First-principles data

Calculations on NaLiTeS3 in #14 with DFT-r2SCAN yield a density of 3.06 g/cm³, an energy above competing phases of -1 meV/atom and a cohesive energy of 3.10 eV/atom.
With DFT-HSE06, we obtain for Cs3BiO3 in #198 a theoretical band gap of 4.2 eV.
Calculations on Ca2BiAlO6 in #14 with r2SCAN+rVV10 yield a shear modulus of 89 GPa and a Young's modulus of 225 GPa.
With r2SCAN+rVV10, we obtain for 1T-TiSeS in P3m1 a bulk modulus of 39 GPa.